First-principles data

B2PAs (P-4m2) / HSE / volume 12.5 Å³/atom
cubic SrCaZnGa (F$\bar{4}$3m, cubic) / HSE / formation energy -0.28 eV/atom
infinite-layer CaFeO$_{2}$ (P4/mmm, tetragonal), keeping the CaCuO$_{2}$ lattice / HSE / net magnetic moment 1.00 μB/atom
VCr3S6 (R-3) / r²SCAN (remark: not the ground state) / density 3.758 g/cm³ / mean distance to the nearest neighbour 2.399 Å / lattice constant a 6.042 Å / lattice constant c 16.74 Å / mean distance from S to its 4 nearest neighbours 2.414 Å
rhombohedral ordered PbS$_{0.2}$Se$_{0.4}$Te$_{0.4}$ (R3m, rhombohedral) / GGA-PBEsol / volume 29.7 Å³/atom
monoclinic V$_{2}$Al$_{3}$ (C2/m, monoclinic), under uniaxial strain of +2% in the [001] direction, other dimensions fixed / r²SCAN (remark: without LO-TO splitting) / highest zone-center phonon frequency 364 cm-1
tetragonal ZrGaSe (P4/nmm, tetragonal) / DFT-LDA / density of states within about 0.2 eV of the Fermi level 0.496 states/eV per atom
orthorhombic InTaO$_{4}$ (indium tantalate) (Cmmm, orthorhombic) / GGA-PBEsol / lowest optical phonon at the zone centre (negative if imaginary) 38.55 cm⁻¹ / mean electronic relative permittivity 5.057 / long-wavelength refractive index (mean over directions) 2.249
orthorhombic Mg$_{2}$Cd$_{3}$ZnSe$_{6}$ (C222, orthorhombic) / GGA-PBEsol (remark: doubtful) / mean electronic relative permittivity 6.482 / mean lattice thermal conductivity at 300 K 5.182 W/(m K) / mean lattice thermal conductivity at 300 K with a single isotope of each element 5.284 W/(m K) / long-wavelength refractive index (mean over directions) 2.546
cubic ordered Sc$_{0.75}$Al$_{0.25}$N (Pm$\bar{3}$m, cubic), under 2 GPa pressure / HSE / calculated band gap 1.43 eV
rhombohedral InS (indium monosulfide) (R$\bar{3}$m, rhombohedral), -3% (0001) biaxial strain / r2SCAN+D3(BJ) / energy relative to the unstrained cell 16.05 meV/atom / mean in-plane stress, positive in tension -3.336 GPa
niobium germanium carbide MAX phase / rVV10 / volume 14.8 Å³/atom
cubic NbTa$_{2}$Mo (F$\bar{4}$3m, cubic), keeping the NbW$_{2}$Mo lattice / SCAN+rVV10 / calculated band gap 0.00 eV
cubic CuZn$_{3}$Te$_{4}$ (P$\bar{4}$3m, cubic) / PET-OMat-S (machine-learned potential) / bulk modulus 45 GPa
tetragonal Ta$_{4}$Nb$_{4}$NiPd$_{3}$ (I4mm, tetragonal), under 3 GPa pressure / r2SCAN+SOC / calculated band gap 0.00 eV
hexagonal WTaRu$_{6}$ (P$\bar{6}$m2, hexagonal) / PET-MAD-S 1.6 (machine-learned potential) / elastic constant C44 95.83 GPa / Poisson's ratio (Hill average) 0.327 / longitudinal speed of sound in a polycrystal 5.173 km/s / transverse speed of sound in a polycrystal 2.624 km/s / elastic Debye temperature 361.3 K
BeSnSb2 (I-42d) / HSE / calculated band gap 0.57 eV
orthorhombic MgHfPd$_{2}$ (Cmmm, orthorhombic) / r²SCAN / density of states within about 0.4 eV of the Fermi level 0.536 states/eV per atom
tetragonal Ti$_{3}$NiRh$_{2}$ (P4/mmm, tetragonal) / HSE / calculated band gap 0.00 eV
trigonal Mg$_{2}$Cd$_{4}$S$_{3}$Se$_{3}$ (P3m1, trigonal) / r2SCAN+D3(BJ)-ATM (remark: doubtful: it includes the strain energy of another functional's geometry) / formation energy -1.05 eV/atom
cubic PdAg$_{7}$ (Fm$\bar{3}$m, cubic) / PET-OMAD-S (machine-learned potential) / shear modulus (Hill average) 42.22 GPa / Young's modulus (Hill average) 113.8 GPa / elastic constant C11 158.2 GPa / elastic constant C12 107.5 GPa / elastic constant C44 59.48 GPa / Poisson's ratio (Hill average) 0.347
Zr2AuGa (Cmmm) / HSE03 / volume 19.2 Å³/atom
NaAlSnTe3Se (P1) / HSE (remark: doubtful: it includes the strain energy of another functional's geometry) / energy of mixing from NaAlSnSe4 and NaAlSnTe4 in the I-4 structure 2.429 meV/atom
orthorhombic Nb$_{2}$PdSi$_{2}$ (Immm, orthorhombic), [100] axis strained uniaxially by -1.5% / r2SCAN-L / density of states within about 0.2 eV of the Fermi level 0.343 states/eV per atom / energy relative to the unstrained cell 2.346 meV/atom / uniaxial stress, positive in tension -3.185 GPa
CuGeF6 (P-1) / GGA-PBEsol / bulk modulus 31 GPa
tetragonal MgScGa$_{2}$ (P4/mmm, tetragonal) / GGA-PBEsol / lowest optical phonon at the zone centre (negative if imaginary) 115.8 cm⁻¹
trigonal SnPtS$_{4}$ (P3m1, trigonal), 1/1 SL / r2SCAN+rVV10 (remark: doubtful: it includes the strain energy of another functional's geometry) / formation energy -0.54 eV/atom
monoclinic Mo$_{2}$Al$_{3}$ (C2/m, monoclinic) / HISS / density of states within about 0.2 eV of the Fermi level 0.436 states/eV per atom
hexagonal RhSn (P6$_{3}$/mmc, hexagonal), keeping the RhBi lattice / DFT-LDA / density of states within about 0.2 eV of the Fermi level 0.445 states/eV per atom / mean Fermi velocity 6.798 10⁵ m/s
orthorhombic VNb$_{2}$ (Cmmm, orthorhombic) / GGA-PBEsol / volume 16.1 Å³/atom
trigonal CdBe$_{5}$S$_{4}$Te$_{2}$ (P3m1, trigonal) / SevenNet-0 (machine-learned potential) / lowest optical phonon at the zone centre (negative if imaginary) 25.48 cm⁻¹
CdSiP2 (I-42d), +1% uniaxial strain along [100] / GGA-PBEsol / lowest optical phonon at the zone centre (negative if imaginary) 64.11 cm⁻¹